Simulation summary

formula & system & functional & remark & isotropic hyperfine parameter a for ²⁷Al [MHz] & axial part b of the aluminum-27 hyperfine interaction (A∥ = A_iso + 2b) [MHz] \\
\hline
w-AlN & Al-site Y next to Al-site Sc (Y_Al–Sc_Al), charge -1, spin 1/2, about C1 symmetry, nucleus: Al with 4 N at 1.87 to 1.90 Å, 5.31 Å from the atom with the most spin & r2SCAN on HSE06 geometries & the isotropic part lacks core polarization & 26.9 & 1.15 \\
theta-Al2O3 & Al-site Mg next to Al-site Hf (Mg_Al–Hf_Al), charge +1, spin 1/2, on the Al site with 6 O at a mean 1.93 Å and the Al site with 6 O at a mean 1.93 Å, about C1 symmetry, nucleus: Al with 4 O at 1.73 to 1.83 Å, 1.83 Å from the atom with the most spin & PBEsol on HSE06 geometries & HSE06, which gave the structure, may spread the hole too far; the isotropic part lacks core polarization & -14.0 & 0.61 \\